[TASK on r2SCAN geometries] InSb (F-43m) with Zn on 1.56% of the In sites (2.3×10²⁰ cm⁻³), periodic array of neutral dopants, at the undoped r2SCAN+rVV10 lattice, no spin-orbit coupling (remark: not checked against measurements): band velocity relative to the undoped band's (corrected for the array's band folding, at the Fermi surface) = 0.99, spectral weight kept by the unfolded band (at the Fermi surface) = 99 %, share of the band on Zn (at the Fermi surface) = 0.6 %, share of the band on the replaced atom before doping (at the Fermi surface) = 0.3 %
[LAK on r2SCAN geometries] c-SrTiO3:La (Pm-3m) with La_Sr on 6.25% of Sr sites, 1.0×10²¹ cm⁻³, periodic neutral impurities, r2SCAN lattice of the undoped host, spin-orbit coupling neglected (remark: not checked against measurements; forms that distort the whole host were lower): band velocity relative to the undoped band's (corrected for the array's band folding, at the Fermi surface) = 0.98, spectral weight kept by the unfolded band (at the Fermi surface) = 99 %, share of the band on La (at the Fermi surface) = 0.3 %, share of the band on the replaced atom before doping (at the Fermi surface) = 0.1 %